| Crystal | Method | Remark | Result |
|---|---|---|---|
| a-Ge$_{0.08}$As$_{0.39}$Sb$_{0.16}$Te$_{0.37}$ | r2SCAN+rVV10 | a learned potential made the glass | harmonic lattice specific heat C$_{V}$ at 100 K 0.187 kJ/(kg K); harmonic lattice specific heat C$_{V}$ at 150 K 0.214 kJ/(kg K); harmonic lattice specific heat C$_{V}$ at 200 K 0.227 kJ/(kg K); harmonic lattice specific heat C$_{V}$ at 250 K 0.233 kJ/(kg K); harmonic lattice specific heat C$_{V}$ at 300 K 0.237 kJ/(kg K); harmonic lattice specific heat C$_{V}$ at 400 K 0.240 kJ/(kg K) |
| Fe$_{0.69}$Nb$_{0.08}$B$_{0.23}$ metallic glass | r²SCAN | a learned potential made the glass | mass per unit volume 7.444 g cm⁻³; average coordination number 12.08; mean bond length ⟨d⟩ 2.486 Å; energy of formation from the elements 0.001 eV/atom |